{"formula": "VTiF₆Cl₂", "sg": "#225", "xc": "DFT (PBE)", "volume [Å³/atom]": 13.1}
{"formula": "CoFeB₂", "sg": "#11", "case": "biaxial ε∥ = -1%, (100) plane", "xc": "DFT (PBEsol)", "magnetic moment [Bohr magnetons per atom]": 0.25}